1. La2H5 [I41/amd], (110) surface, 9.7 Å film: MS1 work function 1.55 eV
2. Pd3Cu [P63/mmc], (0001) surface, 8.9 Å film: PBEsol+SOC work function 5.22 eV
3. (11-20) ZrNb2WN4 surface [P3m1, no. 156], 7.4 Å film: BLYP work function 3.23 eV
4. (0001) ZrTi6Ge4 surface [R-3m, no. 166], 14.0 Å film: WC work function 4.45 eV
5. Cu2SnBi [P-3m1], (10-10) surface, 3.7 Å film: GGA-PBEsol work function 4.33 eV
6. (100) EuFeO3 surface [Pnma, no. 62], 10.7 Å film: HSE (remark: not the ground state; doubtful: the run may have ended in a false, metastable or unconverged electronic or spin state) work function 4.78 eV
7. (100) MgLa2Y surface [C2/m, no. 12], 13.1 Å film: r2SCAN+SOC work function 3.06 eV
8. NiCu4, (110) film, about 8 Å thick ({210} on the underlying cubic axes): vdW-DF-cx work function 4.42 eV
9. VRu3, thin film exposing the (111) face, about 9 Å thick, with Ni for the outermost Ru: r²SCAN work function 4.60 eV
10. Ti2RuB2 [P4/mbm], (100) surface, 11.6 Å film: r²SCAN work function 3.80 eV
11. (010) Nb3WMo2 surface [Cm, no. 8], 6.4 Å film: optB88-vdW work function 4.14 eV
12. Mg3AuAg2, thin film exposing the (101) face, about 9 Å thick ({310} on the underlying cubic axes), with Cd for the outermost Ag: TM work function 3.70 eV
13. (110) Ga-III surface [I4/mmm, no. 139], 9.9 Å film: HSE12s work function 4.30 eV; vs observed: Ga (Cmce): work function = 4.2 eV (metallic)
14. BaSrPt [F-43m], (110) surface, 10.5 Å film: HLE17 work function 2.43 eV
15. (100) ScRhCuSi2 surface [I-4m2, no. 119], 5.7 Å film: HISS work function 4.47 eV
16. (101) Ca5Mg4Y surface [P4/mmm, no. 123], 3.8 Å film: GGA-PBEsol work function 3.07 eV